Calculated properties

crystal, space group, system, functional, remark, result
protolytic cleavage of a ligand from TaF5 by (CH3)2NNH2 yielding Ta(CH3N(CH3)NH)F4 and HF in the gas phase, -, -, ωB97X-D3(BJ), -, change in entropy from reactants to products at 298 K and 1 bar -18.6 J/(mol K); ΔZPE_rxn -9.3 kJ mol⁻¹
extra ruthenium atom in H-free silicon oxycarbide glass containing 9% C, -, "in charge state 0, mean value across supercells", DD-PBE0 on r²SCAN geometries, not checked against measurements; the glass is a bond-switching model; an electronic state is unsure; a saddle is unconfirmed, "Em (10 Å, from lowest-energy site) 2.89 eV"
the gas-phase dissociation SiMe2(NCO)⁺ → SiMe(NCO) + CH3⁺, -, -, ωB97M-V//ωB97X-D3(BJ), not checked against measurements, E_diss at 0 K 5.67 eV
MoCl3(ads) on the mixed Mo–Si termination of tetragonal MoSi2(110), -, -, r²SCAN+rVV10//rev-vdW-DF2, the same calculation in rev-vdW-DF2 missed its lab check, E_ads (negative if bound) -4.80 eV; formation energy E_f with respect to solid molybdenum and gaseous HCl and H2 -4.11 eV
polar orthorhombic (Pca21) HfO2 with Mo on 6.25% of the cation sites and compensating vacancies on 3.12% of the cation sites, -, "stress-free, one quasi-random Hf29Mo2O64 cell, single domain, axis 1 the long one and 3 along the polarization as counted from fluorite", r²SCAN+rVV10, -, clamped-ion term e33^(0) 0.58 C m⁻²; internal-strain contribution to the piezoelectric constant e33 -2.23 C m⁻²; clamped-ion component C33 of the elastic tensor 444 GPa
adsorbed copper cluster of 3 atoms on clean InP(110), -, "lowest-energy isomer identified, without surface reaction", rev-vdW-DF2, the same calculation in r2SCAN+rVV10 missed its lab check; may include a change of the surface itself; an atom lies within the surface; rests on an intact structure that is metastable against reacting with the surface; a cluster reacted with the surface in this method; the flat form isn't level, "E/atom above the bulk metal 0.83 eV; cohesive energy per atom of the adsorbed cluster, including its bonding to the surface, vs. free atoms (positive = bound) 2.77 eV"
zinc-blende SiGe, -, "phosphorus–hydrogen complex (P_{Ge}–H_{i}), an ordered alloy, charge 0, C3v symmetry, local vibrational mode: the 2nd highest of 4, a bend or wag of H across its bond to Si, 2-fold degenerate", DFT-r2SCAN, -, ν_harm 819 cm-1; harmonic frequency calculated in the 64-atom host supercell with one k-point 789 cm-1; harmonic vibrational frequency of the deuterated defect (H → D) 584 cm-1
chlorine-on-oxygen substitutional defect in amorphous indium-gallium-zinc oxide (In:Ga:Zn molar ratio of 1:2:1), -, "at an O site originally bonded to Ga at 1.84 Å, Zn at 1.88 Å, Ga at 1.88 Å", HSE06 (relaxed in HSE06), "a learned potential made the glass; not checked against measurements; one site in one model; may include the glass's own relaxation; the ion has left its site, so it's more like an interstitial near a neutral vacancy; includes a lasting rearrangement of the glass", Ec − ε(+/−) -0.83 eV
intermediate in the aqueous cleavage of the Ta-N bond of TaO(OH)2-NHTaO(OH)2 (a cluster model of the oxidised surface of a nitride of Ta) by HF with H3O⁺, -, "3 further explicit waters, etchant at 1 mol/L, its parts already together, a path on which the metal first binds the new group; at this point: with the bond whole and a new group other than water on the metal", B3LYP-D4/C-PCM, -, distance between the central Ta and the leaving N 2.267 Å; Ta–F distance to the incoming group 1.976 Å; angle between the newly formed bond and the leaving-group bond 79 deg
the reaction PhEt* + O* → cyclo[C(CH2CH2)CHCHCHCHCH]* + OH* on Ru(10-15), -, PhEt: ethylbenzene, RPBE//rev-vdW-DF2, -, transition-state energy relative to the separately adsorbed reactants 1.66 eV
bare RuAl (110) substrate, -, "O atom (bonded to H and O) of intact adsorbed H2O2, surface coverage 1.00 nm⁻²", r²SCAN ΔSCF on r²SCAN+rVV10 geometries, "its lab check passed, but had no case like this; at best metastable, as a reacted form is lower", O 1s core-electron binding energy (CEBE) from EF on a scale anchored to one measured line 531.68 eV
amorphous oxide with a metal composition of In:Ga:Zn = 5:1:3, -, "O atom (bonded to 2 In, 1 Ga and 1 Zn at 1.92 to 2.28 Å), pristine structure from quench run 1", r²SCAN with semicore states, such values missed their lab check; a learned potential made the glass, C_Q(¹⁷O) -1.82 MHz
an isolated pair of neutral Ni and Tl atoms, -, "lowest electronic state found, the interaction energy over the bare nuclei's repulsion", scalar-relativistic r²SCAN, "not checked against measurements; lacks spin-orbit coupling, which matters here", interatomic screening function at 1 Å separation 0.00568; interatomic screening function at 1.1 Å separation 0.00399; interatomic screening function at 1.2 Å separation 0.00278; interatomic screening function at 1.3 Å separation 0.00191; interatomic screening function at 1.4 Å separation 0.00130; interatomic screening function at 1.5 Å separation 0.000855
clean Cu(111), -, "reaction [C4H9S]* + Hf(NEtMe)4 → NEtMe* + [C4H9S]Hf(NEtMe)3* (Hf(NEtMe)4 = tetrakis(ethylmethylamido)hafnium) at a full inhibitor layer of butanethiol (bound by BuSH → C4H9S* + ½ H2; 6.1 per nm²), 1.48 nm² supercell", optB88-vdW//r²SCAN+rVV10, "not checked against measurements; a product has no bond to the surface, and might desorb; a surface atom is drawn up, over an unknown barrier", energy change of reaction from isolated reactants to adsorbed products 0.95 eV
CHC on O/Rh(111) at an O precoverage of 6.0 atoms/nm², -, surface cell area 1.01 nm², rev-vdW-DF2, this method missed its lab check on clean surfaces, "formation energy (reference species: CH4(g), H2(g)) 3.24 eV; coverage-induced change in adsorption energy from the clean surface (positive if weaker) 0.80 eV"
monoclinic HfO2, P2_1/c, "tin atom occupying a hafnium lattice site (Sn_{Hf}), lowest-energy configuration for each charge state", HSEsol, not checked against measurements, ε(+/0) − Ev 0.12 eV; pressure coefficient of the (+1/0) transition level relative to the valence band maximum 0 meV/GPa; pressure coefficient of the energy separation from the (+1/0) level up to the CBM 12 meV/GPa
HF-induced B–O bond rupture in aqueous solution for the borosilicate glass model B(OH)F-OSi(OH)3, -, "explicit solvation by 3 further H2O, 1 mol dm⁻³ etchant, by an associative mechanism", ωB97M-V/SMD//B3LYP-D4, this method missed its lab check, "G_rel of the reactant complex (RC) at 25 °C, with the infinitely separated reactants set to zero 21.4 kJ mol⁻¹; Gibbs free energy of the first transition state (B-F bond formation and H transfer) relative to the separated reactants at 25 °C 32.9 kJ mol⁻¹; ΔG of the first intermediate (adduct) vs. separated reactants at 25 °C -9.2 kJ mol⁻¹; G_rel of intermediate 2 (adduct, 25 °C, reference: reactants at infinite separation) 8.2 kJ mol⁻¹; Gibbs free energy of TS3 (B-O bond cleavage) relative to the separated reactants at 25 °C 24.9 kJ mol⁻¹; product-complex free energy at 25 °C, referenced to the free reactants 2.6 kJ mol⁻¹"
HCl adsorbed on Mo(110) precovered with 5.3 C per nm², -, 1.12 nm² cell, rev-vdW-DF2, an adsorbed state may be short-lived; the layer has a lower arrangement that the search missed, "d(Cl_ads–Mo_surf), shortest 2.73 Å; Cl-H bond length of the adsorbed species 1.31 Å"
a-TiO2, -, "reaction Ti-O + H2O → Ti-OH + H-O of one molecule with one Ti-O bond, local geometry of one bond selected for a low transition state: length 1.88 Å, Ti–O–Ti angles involving it 101° and 127°, 5 O nearest neighbours at the attacked Ti, 3 Ti at the leaving O", r²SCAN+rVV10, this method missed its lab check on reaction energies; a learned potential made the glass; other bonds change too; the search is unsure in glasses with a metal; the attacked bond doesn't fully break, reaction Gibbs energy at 25 °C and 1 bar partial pressure of each gas -0.06 eV; reaction Gibbs energy at 400 °C and 1 bar partial pressure of each gas 0.56 eV; reaction Gibbs energy at 900 °C and 1 bar partial pressure of each gas 1.35 eV
CH2C(CH2)NCCH2 on Al-terminated θ-CuAl2(001), -, -, optB88-vdW//rev-vdW-DF2, the same calculation in rev-vdW-DF2 missed its lab check; the surface itself rearranges, "ΔEf (vs. CH4(g), NH3(g), H2(g)) 4.35 eV"
"freestanding ZrO2 membrane with (001) faces and 6 cation layers, derived from the tetragonal P42/nmc polymorph", -, "hkl in the 3.6 × 3.6 × 5.2 Å cell setting, 1 H2O/26 Å² adsorbed on each face", PBEsol on r²SCAN+rVV10 geometries, "not checked against measurements; the film left that phase as it relaxed, and what it became depends on the search", "slab energy in excess of the bulk crystal and free H2O at 0 K, divided by the total area of both surfaces 0.228 J/m^2; relative energy (references: bulk monoclinic P21/c and free H2O, 0 K) 139.9 meV per cation"
2H-AlN, -, "silicon atom occupying an aluminum lattice site (Si_{Al}), spin magnetic moments of 1 and 0 μB in charge states 0 and -1, respectively", DFT-r2SCAN, one charge is never the lowest (negative U); such energies were too low in their lab check, "vertical optical ionization energy, electron to the conduction band, initial charge state -1 1.86 eV; vertical emission energy for radiative capture of a hole by the defect in charge state -1 3.04 eV"
rutile-type TiO2 with 2 substitutional Ga on the Ti sublattice and 1 vacancy on the O sublattice per 8-formula-unit cell, -, "most stable ordering in the search, (001) layer under 0% equibiaxial strain, P1 phase, a ≤ b along the ideal rutile axes", DFT-PBEsol, not checked against measurements, "lattice constant a 4.593 Å; unit cell parameter b 4.596 Å; cell parameter along the c axis 2.968 Å; volume per f.u. 31.32 Å3; max(abs(α − 90°), abs(β − 90°), abs(γ − 90°)) 1.9 deg"
reaction (Cp)* → cyclo[CCHCHCHCH]* + H* on Si-terminated ZrSi2(021) (axes c < a < b), -, -, rev-vdW-DF2, this method missed its lab check, "forward barrier Ea,fwd, referenced to the adsorbed reactant 1.07 eV"
4H-SiC, -, "phosphorus–nitrogen complex (P_{C}–N_{i}), lowest-energy configuration for each charge state", DFT-r2SCAN, the pair may not be bound; its two charges lie on unlike sites or axes; not checked against measurements, ε(2+/0) − Ev 0.47 eV; pressure coefficient of the (+2/0) transition level relative to the valence band maximum 10 meV/GPa; pressure coefficient of the energy separation from the (+2/0) level up to the CBM -8 meV/GPa
ZrO2 in the tetragonal P42/nmc phase with 6.25% cerium substitution on the cation sublattice, -, "εxx = εyy = +2% referred to the polar phase's (001) plane, this phase's own lowest-energy orientation, one SQS realization, Zr30Ce2O64", DFT (LDA), "the same calculation in r2SCAN+rVV10 missed its lab check; the tetragonal cell is distorted, and is tetragonal only on average", "direction-averaged clamped-strain static permittivity 19.3; strain-clamped static relative permittivity normal to the film, fourfold axis perpendicular to the film normal 20.8; ε_min^S (static, smallest principal value) 16.0; intermediate principal value of the clamped static dielectric tensor 20.7; largest principal static dielectric constant at fixed strain 21.3"
amorphous oxide with a metal composition of In:Ga:Zn = 4:1:1, -, "O atom (bonded to 2 In and 1 Ga at 1.82 to 2.34 Å), pristine structure from quench run 3", DFT-r2SCAN, such values missed their lab check; a learned potential made the glass, C_Q(¹⁷O) -3.83 MHz; EFG tensor asymmetry 0.80
organosilicate glass (SiCOH) with one methyl group to three Si (modelled as Si30C10O55H30), -, "reaction Si-CH3 + H2 → Si-H + CH4 of one molecule with one Si-CH3 bond, at one 1.83 Å bond picked for a low product, with the attacked Si bonded to 3 O and 1 C, and the leaving C to 3 H and 1 Si at angles of 110°, 111° and 112° to the bond", rev-vdW-DF2 on r²SCAN+rVV10 geometries, the same calculation in r2SCAN+rVV10 missed its lab check on reaction energies; the glass is a bond-switching model, "ΔE_rxn (vs. free molecule + empty glass, by-product removed to the gas phase, negative = favourable) -0.16 eV"
rock salt Al0.67Sc0.33N with compensating vacancies on 4.17% of the cation sites and compensating vacancies on 4.17% of the N sites, -, "zero stress, one Al30Sc16N46 special quasirandom structure (SQS)", HSE06 on r²SCAN+rVV10 geometries, not checked against measurements, "E_VBM − E_VBM(wurtzite), aligned at the anions 0.34 eV; conduction-band offset relative to the wurtzite phase, aligned at the anions 0.07 eV"
gas-phase dissociative electron attachment e⁻ + SeH(SMe) → SeH⁻ + SMe, -, -, CCSD(T)//ωB97X-D3(BJ), not checked against measurements, thermodynamic energy threshold E_thr at 0 K 0.18 eV
wurtzite Al0.67Sc0.33N carrying Si on the cation sublattice at 4.17% site occupancy and C on the anion sublattice at 4.17% site occupancy, -, "σ = 0, monodomain, single SQS configuration, Al30Sc16Si2C2N46", DFT-PBEsol, not checked against measurements, stiffness tensor element c11 298 GPa; stiffness tensor element c12 151 GPa; stiffness tensor element c13 129 GPa; stiffness tensor element c33 195 GPa; stiffness tensor element c44 99 GPa
the reaction CoCp2* + O* → Co(cyclo[CCHCHCHCH])(Cp)* + OH* on Co(0001), -, -, rev-vdW-DF2, this method puts whole depositions too far uphill, "surface reaction energy ΔE, each adsorbate in its own cell -1.31 eV"